Compound; Symmetry; Method; Photon-energy span of the hyperbolic band [eV]; CIELAB chroma; Lightness in CIE L*a*b* colour space; CIELAB red–green component; b* component in CIE L*a*b* color space; Lowest of the three principal plasma energies [eV]
cubic CaTh3P3; No. 221; r²SCAN; 0.00; 6; 66; -3; 5; 3.57
rhombohedral LaZnO; No. 166; r²SCAN; 0.30; 10; 69; 6; 9; 0.80
orthorhombic LiGa2; No. 74; r²SCAN; 0.00; 3; 81; 1; -3; 5.25
monoclinic U2V2C3; No. 12; r²SCAN; 0.00; 4; 77; 1; 4; 1.76